Calculated properties

MgGa5O8 (space group F-43m) was studied in PBEsol, where its density of states within about 0.4 eV of the Fermi level equals 0.082 states/eV per atom.
Bi$_3$La$_8$Te$_4$Se (space group R-3m, No. 166) was studied in r²SCAN, where its density of states within about 0.4 eV of the Fermi level equals 0.549 states/eV per atom.
Within WC, Zr$_{\mathrm{Ti}}$ (site 4 of 4) in Ti$_4$Hf$_3$N$_7$ (space group I4mm, No. 107) (Zr doping level: 12.5%) is found to have a density of states within about 0.4 eV of the Fermi level of 0.388 states/eV per atom.
Within r²SCAN, Os$_2$W$_5$CrS$_8$ (space group P1, No. 1) is found to have a density of states within about 0.4 eV of the Fermi level of 0.401 states/eV per atom, a shear modulus (Hill average) of 79.53 GPa, a Young's modulus (Hill average) of 202.8 GPa, an energy of mixing from W3OsS4 and Cr3OsS4 in the P-1 structure of 3.806 meV/atom, a Poisson's ratio (Hill average) of 0.275 and a longitudinal speed of sound in a polycrystal of 4.919 km/s.